Calculated properties

## O interstitial in an Pt(111)-electroded amorphous ZrO2 stack, d = 1.1 Å from the electrode's outermost plane, interface 1, 9.9×10¹³ cm^-2
PBEsol results
remark: one site in one model; not checked against measurements
formation energy at the Fermi energy of the electrode, using the O2 molecule as the chemical potential reference: -1.58 eV

## V_O in an W(110)/m-HfO2(010)/W(110) stack with 5.6 extra O atoms per nm², site in the monoclinic-phase HfO2 film with 3 Hf bonds, 9.1 Å from the electrode's outermost plane at interface 2, 9.4×10¹³ cm⁻²
HSE06 results
remark: one site in one model; not checked against measurements
formation energy at the Fermi energy of the electrode, using the O2 molecule as the chemical potential reference: 6.50 eV
ΔE(O at this site → O interstitial inside the metal electrode), negative if downhill: 7.05 eV
segregation energy of this site's O to the nearer interface (negative = segregation favored): 2.84 eV

## La_Hf in a stack of (010)-oriented m-HfO2 between (001)-oriented TiN electrodes, distance 2.8 Å to the electrode's outermost atomic plane, interface 1, bonds to 7 O, 9.4×10¹³ cm⁻²
r2SCAN results
remark: one site in one model; not checked against measurements
defect formation energy with E_F fixed at the electrode's Fermi level and bulk dhcp La and hcp Hf as reservoirs: -0.11 eV

## interstitial O in a stack of amorphous Al2O3 between TaN(001) electrodes with 4.8 more O per nm², 1.7 Å from the electrode's outer plane at interface 1, 8.0×10¹³ per cm²
r2SCAN results
remark: one site in one model; not checked against measurements
formation energy at the Fermi energy of the electrode, using the O2 molecule as the chemical potential reference: -2.90 eV